{"formula": "ordered Ga0.2Al0.8P", "sg": "Imm2, orthorhombic", "case": "neutral P vacancy (V(P)) (next to 3 Al and 1 Ga), 30-atom supercell, referenced to the pure elements", "xc": "r2SCAN+D3(BJ)-ATM", "remark": "doubtful: it includes the strain energy of another functional's geometry", "formation enthalpy [eV]": 4.6}
{"formula": "InGaAlP3 (indium gallium aluminum phosphide)", "sg": "P3m1, trigonal", "xc": "DFT (PBE)", "conduction-band effective mass [m_0]": 0.11}
{"formula": "Ga3Al2AsSb4", "sg": "Cm, monoclinic", "xc": "r2SCAN meta-GGA", "remark": "doubtful", "electronic DOS in a window of about ±0.4 eV centered on the Fermi energy [states/eV per atom]": 0.020}
{"formula": "ScBiAl2O6 (scandium bismuth aluminum oxide)", "sg": "R3, rhombohedral", "case": "neutral Bi vacancy (V(Bi)), 40-atom supercell, referenced to the pure elements", "xc": "WC", "remark": "doubtful: it includes the strain energy of another functional's geometry", "formation enthalpy [eV]": 5.1}
{"formula": "PbSnSTe (100)", "sg": "Pmmn, orthorhombic", "case": "4.4 Å thick", "xc": "r2SCAN meta-GGA", "surface energy σ [J/m²]": 0.2}
{"formula": "Pt2GeSi", "sg": "Pmn21", "case": "(100) surface, 3.7 Å film", "xc": "WC", "electronic DOS in a window of about ±0.2 eV centered on the Fermi energy [states/eV per atom]": 0.535}
{"formula": "SnGe2S3Se3", "sg": "P31m, trigonal", "xc": "PBE+D3(BJ)", "G_VRH [GPa]": 22.28, "Hill Young's modulus E_H [GPa]": 55.90, "Γ-point frequency of the computational cell's topmost phonon branch [1/cm]": 337.5, "mixing energy relative to GeSSe and SnSSe in the P3m1 structure [meV per atom]": 12.55, "polycrystalline Poisson's ratio ν (Hill average)": 0.255}
{"formula": "Zn4ZrSnSiGeN8", "sg": "P1, triclinic", "xc": "r2SCAN meta-GGA", "hole effective mass (harmonic mean over directions) [m_0]": 0.677, "mixing energy relative to Zn4Sn2SiGeN8 and Zn4Zr2SiGeN8 in the P1 structure [meV per atom]": 0.443}
{"formula": "NiCo2S4 (nickel cobalt sulfide)", "sg": "I41/amd, tetragonal", "case": "Mg substitutional on Co (Mg(Co)), 1 in every 8 substituted", "xc": "DFT-LDA", "remark": "doubtful: it includes the strain energy of another functional's geometry", "substitution energy [eV]": 0.4}
{"formula": "Sr2HfRuO6 (strontium hafnium ruthenium oxide)", "sg": "I4/m, tetragonal", "xc": "MS2", "electronic DOS in a window of about ±0.4 eV centered on the Fermi energy [states/eV per atom]": 0.237, "spin polarisation in the vicinity of the Fermi level [%]": -94.38, "largest single-site spin moment (m_max) [Bohr magnetons]": 1.405}
{"formula": "ordered Ba0.75Sr0.25Pb", "sg": "Cm, monoclinic", "xc": "DFT (PBE)", "average bond length from Ba to its 9 closest atoms [Å]": 3.827, "average bond length from Sr to its 9 closest atoms [Å]": 3.790}
{"formula": "alpha-cristobalite-like CO2", "sg": "P41212", "case": "(001) surface, 9.9 Å film", "xc": "r2SCAN meta-GGA", "ionisation energy [eV]": 9.4}